Computed values

Calculations on Gd2W2O9 (space group No. 14) (at a temperature of 600 K) with r2SCAN yield a cubic force at classical thermal amplitudes (% of harmonic) of 19, a percentage contribution of four-phonon processes to the scattering of heat-carrying phonons of 8 and a percentage contribution of tunneling to thermal conductivity of 44.
Calculations on Sr2HfO4 (space group P42/ncm) (at 300 K) with r2SCAN yield a cubic force at classical thermal amplitudes (% of harmonic) of 15, a percentage contribution of four-phonon processes to the scattering of heat-carrying phonons of 11 and a percentage contribution of tunneling to thermal conductivity of 28.
Calculations on SrMgCr(PO4)2 (space group No. 2) (at a temperature of 600 K) with r2SCAN+U yield a cubic force at classical thermal amplitudes (% of harmonic) of 19, a percentage contribution of four-phonon processes to the scattering of heat-carrying phonons of 30 and a percentage contribution of tunneling to thermal conductivity of 48.
With r2SCAN+U+rVV10, we obtain for NiGa2Cl8 (space group C2/c) (at 300 K) a cubic force at classical thermal amplitudes (% of harmonic) of 20, a percentage contribution of four-phonon processes to the scattering of heat-carrying phonons of 16 and a percentage contribution of tunneling to thermal conductivity of 16.
Calculations on diopside-type CaMgGe2O6 (at a temperature of 300 K) with r2SCAN yield a cubic force at classical thermal amplitudes (% of harmonic) of 15, a percentage contribution of four-phonon processes to the scattering of heat-carrying phonons of 9 and a percentage contribution of tunneling to thermal conductivity of 13.
With r2SCAN, we obtain for Zr2Ni2AlSb (space group No. 122) (at a temperature of 600 K) a cubic force at classical thermal amplitudes (% of harmonic) of 17, a percentage contribution of four-phonon processes to the scattering of heat-carrying phonons of 6 and a percentage contribution of tunneling to thermal conductivity of 5.
Calculations on YGaTeO6 (space group No. 163) (at a temperature of 600 K) with r2SCAN yield a cubic force at classical thermal amplitudes (% of harmonic) of 18, a percentage contribution of four-phonon processes to the scattering of heat-carrying phonons of 5 and a percentage contribution of tunneling to thermal conductivity of 10.
Calculations on ZnMoN2 (space group No. 186) (at a temperature of 600 K) with r2SCAN yield a cubic force at classical thermal amplitudes (% of harmonic) of 16, a percentage contribution of four-phonon processes to the scattering of heat-carrying phonons of 16 and a percentage contribution of tunneling to thermal conductivity of 3.
With r2SCAN, we obtain for Pr4O4Se3 (space group Amm2) (at 600 K) a cubic force at classical thermal amplitudes (% of harmonic) of 24, a percentage contribution of four-phonon processes to the scattering of heat-carrying phonons of 11 and a percentage contribution of tunneling to thermal conductivity of 11.
Calculations on Mg3Mn2O8 (space group No. 64) (at a temperature of 600 K) with r2SCAN+U yield a cubic force at classical thermal amplitudes (% of harmonic) of 23, a percentage contribution of four-phonon processes to the scattering of heat-carrying phonons of 7 and a percentage contribution of tunneling to thermal conductivity of 19.
With r2SCAN+rVV10, we obtain for BaSb (space group No. 189) (at a temperature of 300 K) a cubic force at classical thermal amplitudes (% of harmonic) of 22, a percentage contribution of four-phonon processes to the scattering of heat-carrying phonons of 6 and a percentage contribution of tunneling to thermal conductivity of 7.
With r2SCAN, we obtain for Y4C3 (space group I-43d) (at 300 K) a cubic force at classical thermal amplitudes (% of harmonic) of 14, a percentage contribution of four-phonon processes to the scattering of heat-carrying phonons of 27 and a percentage contribution of tunneling to thermal conductivity of 16.
Calculations on CaFe2O4-type BaDy2O4 (at a temperature of 600 K) with r2SCAN yield a cubic force at classical thermal amplitudes (% of harmonic) of 22, a percentage contribution of four-phonon processes to the scattering of heat-carrying phonons of 10 and a percentage contribution of tunneling to thermal conductivity of 18.
With r2SCAN+rVV10, we obtain for As2TeSe6 (space group No. 12) (at a temperature of 300 K) a cubic force at classical thermal amplitudes (% of harmonic) of 18, a percentage contribution of four-phonon processes to the scattering of heat-carrying phonons of 6 and a percentage contribution of tunneling to thermal conductivity of 9.
With r2SCAN+U, we obtain for NiSeO2 (space group No. 1) (at a temperature of 600 K) a cubic force at classical thermal amplitudes (% of harmonic) of 26, a percentage contribution of four-phonon processes to the scattering of heat-carrying phonons of 19 and a percentage contribution of tunneling to thermal conductivity of 17.
With r2SCAN, we obtain for Mg2GaSbN4 (space group No. 31) (at a temperature of 600 K) a cubic force at classical thermal amplitudes (% of harmonic) of 21, a percentage contribution of four-phonon processes to the scattering of heat-carrying phonons of 6 and a percentage contribution of tunneling to thermal conductivity of 1.